Computed values

monoclinic O8V2W [Cm, #8] / DFT (r2SCAN) / energy gain on self-trapping of an excess electron 0.15 eV / electron polaron level below the CBM 0.70 eV
monoclinic Cl2O7Ta2Y2 [C2/m, #12] / DFT (r2SCAN) (remark: no self-trapped carrier was found) / energy gain on self-trapping of an excess electron 0.00 eV
rhombohedral Ba2BiO6Y [R-3, #148] / DFT (r2SCAN) / energy gain on self-trapping of an excess electron 0.53 eV / electron polaron level below the CBM 1.45 eV
monoclinic BiGaO6Sr2 [P21/c, #14] / DFT (r2SCAN) (remark: no self-trapped carrier was found) / energy gain on self-trapping of an excess electron 0.00 eV